Calculated properties

With HSE06+D3(BJ), we obtain for an atomically thin sheet of tin arsenide (SnAs) (R3m, rhombohedral) (2L) a computed energy band gap of 1.0 eV.
Calculations on an atomically thin sheet of CaBiBS4 (C2/m, monoclinic) (1 monolayer) with HSE06+D3 yield an energy of cleavage of 0.3 J m-2.
Calculations on Mg3Zn3Se4O2 (R32, rhombohedral) with PBEsol (remark: doubtful: the cell and its end members may not have kept one structure) yield a MgZnO2–MgZnSe2 mixing energy (P-6m2 endmembers as reference) of 303.6 meV atom⁻¹.
Calculations on a neutral vacant Se site (site 4 of 4) in W2MoVSe8 (Pmm2, orthorhombic) (pure-element reservoirs, 24-atom supercell) with rVV10 yield an E_f of 2.3 eV.
Calculations on MnCo4Te6 (R-3, rhombohedral) with PET-OMat-S (machine-learned potential) (remark: not the ground state) yield a bulk modulus B0 of 78 GPa.
Calculations on Ru substituting for S (site 2 of 3) in HfS3 (P21/m) (16.7% Ru) with r²SCAN+rVV10 yield a unit cell dimension a of 4.976 angstrom, a lattice constant c of 8.671 angstrom and a volumetric strain based on volume per atom of -4.463 %.
With PET-OMAD-S (machine-learned potential), we obtain for a neutral N interstitial defect in Ag12InAl3 (P4/mmm, tetragonal) (pure-element reservoirs, 32-atom supercell) an E_f of 1.2 eV.
Calculations on Y3Ta6ON11 (Amm2, orthorhombic) (pair in the close arrangement) with HSE06 yield a density of electronic states g(E) within roughly 0.4 eV on either side of the Fermi level of 0.145 states/eV per atom.
Calculations on the (100) surface of Li2MgTiO4 (I-4m2) (10.1 Å film) with r²SCAN+D3(BJ)-ATM yield a computed lowest direct bandgap of 2.404 eV.
With r2SCAN, we obtain for a substitutional Ti impurity at the Ta site in Ta3Ir (Pm-3n, cubic) (sublattice concentration 1/24) a unit cell dimension a of 5.139 angstrom, an avg. dopant–NN distance (14 neighbors) of 2.977 angstrom and a volumetric strain based on volume per atom of -0.367 %.
With r2SCAN, we obtain for Pt4AgZn5 (P4/mmm, tetragonal) a unit cell dimension a of 2.856 angstrom and a lattice constant c of 17.73 angstrom.
With PBEsol, we obtain for the (100) surface of BaZn2AlSn (I4mm) (11.5 Å film) a density of electronic states g(E) within roughly 0.2 eV on either side of the Fermi level of 0.359 states/eV per atom.
Calculations on a substitutional As impurity at the Ge site (site 1 of 3) in La2Ni3AlGe4 (C222, orthorhombic) (sublattice concentration 1/12) with r2SCAN yield a density of electronic states g(E) within roughly 0.4 eV on either side of the Fermi level of 0.408 states/eV per atom.
With HSE06+D3(BJ), we obtain for a substitutional Sc impurity at the vanadium site (4-fold site) in β-vanadium(V) oxide (P21/m, monoclinic) (sublattice concentration 1/8) a computed highest occupied to lowest unoccupied eigenvalue gap of 1.447 eV, a total spin magnetic moment of the cell of 2 μ_B and a largest single-site spin moment (m_max) of 0.644 μ_B.
Calculations on a (010) slab of ScZr7 (Immm, orthorhombic) (t_film = 9.8 Å) with HSE06 yield a computed energy band gap of 0.0 eV.
With r2SCAN, we obtain for the (110) surface of Hf2ZrNi (P4/mmm) (11.2 Å film) a density of electronic states g(E) within roughly 0.2 eV on either side of the Fermi level of 0.897 states/eV per atom.